Computed values

Q: What does SevenNet-l3i5 (machine-learned potential) give for Zr2SiGeO8 [I-4m2] (+2% biaxial strain in the (110) plane)?
A: The E_strain is 8.184 meV/atom and the average in-plane stress (tensile positive) is 5.539 GPa.

Task: estimate the r²SCAN+D3(BJ) result for 2H-tungsten disulfide [P6_3/mmc] (+2% equibiaxial strain in (0001), other strain components zero).
Answer: E_strain 13.39 meV/atom and average in-plane stress (tensile positive) 5.866 GPa

Q: What does DFT (PBEsol) give for AgF2H [P6_3/mmc] (+3% shear deformation between [1-100] and [0001])?
A: The E_strain is 0.141 meV/atom and the shear stress is 0.111 GPa.

Q: What does PET-MAD-S 1.6 (machine-learned potential) give for Zn3Be3S5Se [P3m1] (ε_biax = +2% in the (0001) plane)?
A: The E_strain is 7.189 meV/atom and the average in-plane stress (tensile positive) is 3.204 GPa.

Q: What does PET-OMat-S+D3(BJ) (machine-learned potential) give for SiP (silicon phosphide) [P-3m1] (ε_biax = +2% in the (0001) plane)?
A: The E_strain is 8.662 meV/atom and the average in-plane stress (tensile positive) is 3.534 GPa.

Q: What does TM give for Ge2Si [Imm2] (-3% uniaxial strain along [001]) (remark: doubtful: the cell isn't fully relaxed)?
A: The E_strain is 6.104 meV/atom and the uniaxial normal stress (compression negative) is -2.784 GPa.

Q: What does DFT (PBEsol) give for ThO2 [Fm-3m] (-0.75% uniaxial strain along [111])?
A: The E_strain is 0.592 meV/atom and the uniaxial normal stress (compression negative) is -1.610 GPa.

Task: estimate the DFT (PBEsol) result for AlInZnS4 [I-4] (ε_biax = -3% in the (100) plane).
Answer: E_strain 8.380 meV/atom and average in-plane stress (tensile positive) -2.130 GPa